With r2SCAN+rVV10 with independent particles and HSE06's gap, at 589 nm, we obtain for Cs2ScGaBr6 [Fm-3m] a Δn at 589 nm (for hν < direct E_g) of 0.000 and a real part of the refractive index at 589 nm (provided the direct gap exceeds the photon energy) of 2.03.
Calculations on Zn3Al4Zr3N10 [R3m] (gap: HSE06, wavelength: 589, thickness: 500) with r2SCAN with independent particles and HSE06's gap, at 589 nm yield a Δn at 589 nm (for hν < direct E_g) of 0.093.
Calculations on HfSb2O6 [P3] with r2SCAN with independent particles and HSE06's gap, at 589 nm yield a Δn at 589 nm (for hν < direct E_g) of 0.078 and a real part of the refractive index at 589 nm (provided the direct gap exceeds the photon energy) of 2.22.
Calculations on LiScIn2Br6 [Fm-3m] with r2SCAN+rVV10 with independent particles and HSE06's gap, at 589 nm yield a Δn at 589 nm (for hν < direct E_g) of 0.000 and a real part of the refractive index at 589 nm (provided the direct gap exceeds the photon energy) of 2.21.
Calculations on strontium aluminum niobate [Fm-3m] with r2SCAN with independent particles and HSE06's gap, at 589 nm yield a Δn at 589 nm (for hν < direct E_g) of 0.000 and a real part of the refractive index at 589 nm (provided the direct gap exceeds the photon energy) of 2.09.
Calculations on Sn2WO5 [C2/m] with r2SCAN with independent particles and HSE06's gap, at 589 nm yield a Δn at 589 nm (for hν < direct E_g) of 0.156 and a real part of the refractive index at 589 nm (provided the direct gap exceeds the photon energy) of 2.26.
Calculations on caesium tin chloride [Cmcm] with r2SCAN+rVV10 with independent particles and HSE06's gap, at 589 nm yield a Δn at 589 nm (for hν < direct E_g) of 0.298 and a real part of the refractive index at 589 nm (provided the direct gap exceeds the photon energy) of 2.11.
With r2SCAN+rVV10 with independent particles and HSE06's gap, at 589 nm, we obtain for Mg2ZnBN3 [R3m] a Δn at 589 nm (for hν < direct E_g) of 0.155 and a real part of the refractive index at 589 nm (provided the direct gap exceeds the photon energy) of 2.24.
Calculations on CsP5 [Imm2] with r2SCAN with independent particles and HSE06's gap, at 589 nm yield a Δn at 589 nm (for hν < direct E_g) of 0.715 and a real part of the refractive index at 589 nm (provided the direct gap exceeds the photon energy) of 2.40.
With r2SCAN+rVV10 with independent particles and HSE06's gap, at 589 nm, we obtain for gallium antimonate [Cmmm] a Δn at 589 nm (for hν < direct E_g) of 0.088 and a real part of the refractive index at 589 nm (provided the direct gap exceeds the photon energy) of 1.97.
Calculations on Zn2NCl [Pna21] with r2SCAN+rVV10 with independent particles and HSE06's gap, at 589 nm yield a Δn at 589 nm (for hν < direct E_g) of 0.045 and a real part of the refractive index at 589 nm (provided the direct gap exceeds the photon energy) of 2.11.
With r2SCAN+rVV10 with independent particles and HSE06's gap, at 589 nm, we obtain for Rb2TeI2Cl4 [I4/mmm] a Δn at 589 nm (for hν < direct E_g) of 0.779 and a real part of the refractive index at 589 nm (provided the direct gap exceeds the photon energy) of 2.47.
With r2SCAN with independent particles and HSE06's gap, at 589 nm, we obtain for BaHgO2 [P6322] a Δn at 589 nm (for hν < direct E_g) of 0.200 and a real part of the refractive index at 589 nm (provided the direct gap exceeds the photon energy) of 2.05.
With r2SCAN with independent particles and HSE06's gap, at 589 nm, we obtain for K2Cd2Si2O7 [P-31m] a Δn at 589 nm (for hν < direct E_g) of 0.005 and a real part of the refractive index at 589 nm (provided the direct gap exceeds the photon energy) of 1.75.
With r2SCAN with independent particles and HSE06's gap, at 589 nm, we obtain for B2S3 [R-3c] a Δn at 589 nm (for hν < direct E_g) of 0.982 and a real part of the refractive index at 589 nm (provided the direct gap exceeds the photon energy) of 2.52.
With r2SCAN+rVV10 with independent particles and HSE06's gap, at 589 nm, we obtain for K2Au2SnS4 [P-1] a Δn at 589 nm (for hν < direct E_g) of 0.152 and a real part of the refractive index at 589 nm (provided the direct gap exceeds the photon energy) of 2.38.
Calculations on Si10N13 [P-6] with r2SCAN+rVV10 with independent particles and HSE06's gap, at 589 nm yield a Δn at 589 nm (for hν < direct E_g) of 0.009 and a real part of the refractive index at 589 nm (provided the direct gap exceeds the photon energy) of 2.04.
With r2SCAN+rVV10 with independent particles and HSE06's gap, at 589 nm, we obtain for NaCuCO3 [Ibca] a Δn at 589 nm (for hν < direct E_g) of 0.160 and a real part of the refractive index at 589 nm (provided the direct gap exceeds the photon energy) of 1.97.
Calculations on Hg6(PF6)Te4F3 [P1] with r2SCAN with independent particles and HSE06's gap, at 589 nm yield a Δn at 589 nm (for hν < direct E_g) of 0.163 and a real part of the refractive index at 589 nm (provided the direct gap exceeds the photon energy) of 2.10.
Calculations on Ba3SnO3Te [P63mc] with r2SCAN with independent particles and HSE06's gap, at 589 nm yield a Δn at 589 nm (for hν < direct E_g) of 0.002 and a real part of the refractive index at 589 nm (provided the direct gap exceeds the photon energy) of 2.34.
Calculations on Rb2OTe [Cmc21] with r2SCAN with independent particles and HSE06's gap, at 589 nm yield a Δn at 589 nm (for hν < direct E_g) of 0.057 and a real part of the refractive index at 589 nm (provided the direct gap exceeds the photon energy) of 2.05.
Calculations on CsBrCl4 [P-1] with r2SCAN+rVV10 with independent particles and HSE06's gap, at 589 nm yield a Δn at 589 nm (for hν < direct E_g) of 0.784 and a real part of the refractive index at 589 nm (provided the direct gap exceeds the photon energy) of 2.06.
With r2SCAN+rVV10 with independent particles and HSE06's gap, at 589 nm, we obtain for SnWO4 [P213] a Δn at 589 nm (for hν < direct E_g) of 0.000 and a real part of the refractive index at 589 nm (provided the direct gap exceeds the photon energy) of 2.18.
Calculations on K4SeS [R-3m] with r2SCAN with independent particles and HSE06's gap, at 589 nm yield a Δn at 589 nm (for hν < direct E_g) of 0.001 and a real part of the refractive index at 589 nm (provided the direct gap exceeds the photon energy) of 1.86.
With r2SCAN+rVV10 with independent particles and HSE06's gap, at 589 nm, we obtain for Rb2CuTaS4 [Fddd] a Δn at 589 nm (for hν < direct E_g) of 0.227 and a real part of the refractive index at 589 nm (provided the direct gap exceeds the photon energy) of 2.26.
Calculations on LiNbMoO6 [Pc] with r2SCAN with independent particles and HSE06's gap, at 589 nm yield a Δn at 589 nm (for hν < direct E_g) of 0.144 and a real part of the refractive index at 589 nm (provided the direct gap exceeds the photon energy) of 2.36.
Calculations on KBa2NbS4F2 [P-1] with r2SCAN+rVV10 with independent particles and HSE06's gap, at 589 nm yield a Δn at 589 nm (for hν < direct E_g) of 0.106 and a real part of the refractive index at 589 nm (provided the direct gap exceeds the photon energy) of 2.15.
With r2SCAN+rVV10 with independent particles and HSE06's gap, at 589 nm, we obtain for Si2(CN2)N2 [Aea2] a Δn at 589 nm (for hν < direct E_g) of 0.489 and a real part of the refractive index at 589 nm (provided the direct gap exceeds the photon energy) of 1.86.
With r2SCAN with independent particles and HSE06's gap, at 589 nm, we obtain for K2Al2Sb2O7 [P-3m1] a Δn at 589 nm (for hν < direct E_g) of 0.074 and a real part of the refractive index at 589 nm (provided the direct gap exceeds the photon energy) of 1.80.
Calculations on Ba3CaMoO7 [P21] with r2SCAN with independent particles and HSE06's gap, at 589 nm yield a Δn at 589 nm (for hν < direct E_g) of 0.026 and a real part of the refractive index at 589 nm (provided the direct gap exceeds the photon energy) of 2.15.
With r2SCAN+rVV10 with independent particles and HSE06's gap, at 589 nm, we obtain for GaO [Cmc21] a Δn at 589 nm (for hν < direct E_g) of 0.233 and a real part of the refractive index at 589 nm (provided the direct gap exceeds the photon energy) of 2.03.